Calculated properties

ωB97M-V//ωB97X-D3(BJ) run on gaseous HfBr, name: hafnium monobromide finished: Hf 5d character of the excess-electron orbital in the relaxed anion = 87 %, contribution from outside the free atoms' occupied shells to the extra electron's orbital in the optimised anion = 10 %, RMS orbital radius of the additional electron in the relaxed negative ion = 1.7 Å
ωB97M-V//ωB97X-D3(BJ) run on gaseous HfMe4, name: tetramethylhafnium (remark: the ion is at best metastable) finished: Hf 5d character of the excess-electron orbital in the relaxed anion = 70 %, Hf 6s character of the excess-electron orbital in the relaxed anion = 14 %, H 1s character of the excess-electron orbital in the relaxed anion = 7 %, contribution from outside the free atoms' occupied shells to the extra electron's orbital in the optimised anion = 7 %, RMS orbital radius of the additional electron in the relaxed negative ion = 2.1 Å
ωB97M-V//ωB97X-D3(BJ) run on gaseous HfCp(OH)2, name: (cyclopentadienyl)dihydroxohafnium finished: Hf 5d character of the excess-electron orbital in the relaxed anion = 45 %, Hf 6s character of the excess-electron orbital in the relaxed anion = 36 %, H 1s character of the excess-electron orbital in the relaxed anion = 5 %, C 2p character of the excess-electron orbital in the relaxed anion = 4 %, contribution from outside the free atoms' occupied shells to the extra electron's orbital in the optimised anion = 9 %, RMS orbital radius of the additional electron in the relaxed negative ion = 2.3 Å
ωB97M-V//ωB97X-D3(BJ) run on gaseous HfEtCl3, name: trichloro(ethyl)hafnium finished: Hf 5d character of the excess-electron orbital in the relaxed anion = 66 %, Hf 6s character of the excess-electron orbital in the relaxed anion = 18 %, Cl 3p character of the excess-electron orbital in the relaxed anion = 7 %, contribution from outside the free atoms' occupied shells to the extra electron's orbital in the optimised anion = 8 %, RMS orbital radius of the additional electron in the relaxed negative ion = 1.8 Å
ωB97M-V//ωB97X-D3(BJ) run on gaseous Hf(NH2)2(NMe2), name: diamido(dimethylamido)hafnium finished: Hf 5d character of the excess-electron orbital in the relaxed anion = 42 %, Hf 6s character of the excess-electron orbital in the relaxed anion = 40 %, contribution from outside the free atoms' occupied shells to the extra electron's orbital in the optimised anion = 11 %, RMS orbital radius of the additional electron in the relaxed negative ion = 2.5 Å
ωB97M-V//ωB97X-D3(BJ) run on gaseous HfCpF3, name: (cyclopentadienyl)trifluorohafnium (remark: the ion is at best metastable) finished: Hf 5d character of the excess-electron orbital in the relaxed anion = 56 %, Hf 6s character of the excess-electron orbital in the relaxed anion = 26 %, C 2p character of the excess-electron orbital in the relaxed anion = 7 %, F 2p character of the excess-electron orbital in the relaxed anion = 5 %, contribution from outside the free atoms' occupied shells to the extra electron's orbital in the optimised anion = 6 %, RMS orbital radius of the additional electron in the relaxed negative ion = 1.9 Å